Heusler MnRh2Si | PBEsol+DMFT | calculated band gap E_g: 0.00 eV
monoclinic ordered Hg0.2Zn0.8S0.8Se0.2 (Cm), neutral vacant Zn site (site 4 of 4), 30-atom supercell, elemental reference states | DFT-PBEsol | formation energy E_f: 3.85 eV
tetragonal HfRhNiZn intermetallic (I-4m2), Mo-for-Hf substitution, 1/8 substitution | TM (remark: doubtful: it includes the strain energy of another functional's geometry) | substitution energy E_sub: 1.93 eV
Ga2GeO5 (Cmcm) | HISS | calculated min. direct gap: 5.935 eV
ilmenite-type ZnTiO3, Si-for-O substitution, 1/24 substitution | DFT-HSE06 (remark: doubtful: the cells may differ in a second way, such as a distortion that only some of them made, so their differences needn't come from the stated change) | unit cell dimension a: 5.232 Å | unit-cell parameter c: 14.92 Å | average distance from the impurity site to the 4 nearest atoms: 2.262 Å | ΔV_atom/V_atom: 9.582 %
cubic indium copper bismuth antimonide (In4Cu4Bi3Sb) (P-43m) | DFT-r2SCAN | ΔE_f: 0.07 eV per atom
BaSi7P10 (P1), Ge substituting for P (site 3 of 10), 1 in 20 | DFT (LDA) (remark: doubtful: it includes the strain energy of another functional's geometry) | substitution energy E_sub: 1.46 eV
trigonal yttrium copper phosphide (YCu3P2) (P-3m1), (11-20) surface plane, 5.9 Å slab | DFT-HSE06 (remark: doubtful) | EA: 4.05 eV